First-principles data

scandium copper silicide (Sc2CuSi2) (P4/mbm), (201) surface plane / r2SCAN meta-GGA / surface formation energy: 1.38 J/m^2
Lu-Cu-Al compound Lu2CuAl (P4/mmm), (111) surface plane / DFT (PBEsol) / surface formation energy: 1.48 J/m^2
ScTiTaOs4Al (P4/mmm), (312) surface / r2SCAN meta-GGA / surface formation energy: 3.08 J/m^2
Er-Sc-Ni compound ErScNi (P-62m), (0001) surface plane, no spin / r2SCAN meta-GGA / surface formation energy: 1.25 J/m^2
Bi3OTe3 (P63/m), (10-12) surface / r2SCAN+rVV10 / surface formation energy: 0.36 J/m^2
Cs4MgCd5Te8 (I222), (130) surface / r2SCAN+rVV10 / surface formation energy: 0.39 J/m^2
Rh2RuS4 (C2/m), (001) surface / r2SCAN+rVV10 / surface formation energy: 1.13 J/m^2
indium selenide (In6Se7) (P2_1/m), (001) surface plane / r2SCAN+rVV10 / surface formation energy: 0.34 J/m^2
Ir6BeGa4Al (P4mm), (113) surface / r2SCAN meta-GGA / surface formation energy: 1.78 J/m^2
Ni2SnAs (Pbcm), (211) surface, no spin / r2SCAN+rVV10 / surface formation energy: 1.23 J/m^2
calcium titanium oxide (Ca2TiO4) (Pbam), (011) surface plane / r2SCAN meta-GGA / surface formation energy: 1.07 J/m^2
RbSiF5(11-1) surface (P2_1/c) / r2SCAN+rVV10 / surface formation energy: 0.27 J/m^2
TiPt2Cd (P4/mmm), (001) surface / r2SCAN meta-GGA / surface formation energy: 1.17 J/m^2
aluminum rhodium oxide (AlRhO3) (P6_3/mmc), (10-16) surface plane / r2SCAN meta-GGA / surface formation energy: 2.42 J/m^2
sodium nickel scandium oxide (NaNi2ScO6) (C2/m), (001) surface plane, no spin / r2SCAN+U+rVV10 (remark: may be polar) / surface formation energy: 0.95 J/m^2
(CS2)(S12) (R-3m), (13-41) surface plane / r2SCAN+rVV10 / surface formation energy: 0.16 J/m^2